Computed values

r2SCAN meta-GGA gives the (101) facet of BaHfTe3 [No. 62] an ionization energy of 4.77 eV.
HSE06 hybrid DFT predicts that F2N3ScZr2 [No. 63] has a calculated Eg^dir of 2.68 eV.
derived from AMSET without the carriers' screening of phonons (r2SCAN's bands fitted to HSE06's, with spin-orbit coupling), and from the phonons' Boltzmann equation (r2SCAN+rVV10) predicts that Mg5Bi2Sb8 [I4122] (temperature: 300) has an n-type zT_max at 900 K with κ_lat extrapolated from 300 K of 2.72.
r2SCAN meta-GGA predicts that Al16N17Sc [No. 36] has a total (electronic + ionic) dielectric constant of 8.7.
r2SCAN meta-GGA gives Cr4C3N [Fmm2] a bulk modulus of 370 GPa.
r2SCAN+U predicts that FeAlO3 [R3c] has an elastic shear modulus of 122 GPa and a Young's modulus (Y) of 312 GPa.
r2SCAN meta-GGA predicts that AlLaS3 [No. 62] has a reflectance at a wavelength of 58.4 nm from time-dependent density functional theory of 10.3 %, a reflectance at a wavelength of 30.4 nm from time-dependent density functional theory of 0.70 %, an absorption length at 58.4 nm (TDDFT) of 11.0 nm and an absorption length at 30.4 nm (TDDFT) of 80.7 nm.
r2SCAN+rVV10 gives BMoSe3 [No. 164] an E_form of -0.54 eV/atom.